First-principles data

crystal, symmetry, case, observed, method, calculated VBM–CBM gap [eV]
zinc-blende GaSb, -, [001]–[110] shear strain: +3.6%, "unstrained GaSb (sphalerite, F-43m): band gap 0.68 eV (298 K)", HISS, 0.87
CdBe₇S₅Se₃, P3m1, "(0001)-plane biaxial strain: +1.5%, cell clamped out of plane", -, HSE06, 3.02
RuPt4, I4/m, -, -, HSE06, 0.00
Y₄Au₃Li, P4/mmm, "(001) biaxial strain, ε = -2.4%", -, HSE06, 0.00
WSnSSe₃, Pmn2₁, -, -, HSE06, 0.00
ZrZnAl₂, P4/mmm, at the lattice parameters of ZrAuAl₂, -, HSE06, 0.00
CsLiCl₂, P4/nmm, -, -, PBEsol, 5.17
Mn₂SnS₄, Cmmm, [010]–[100] shear strain: +1.5%, -, HSE06, 1.52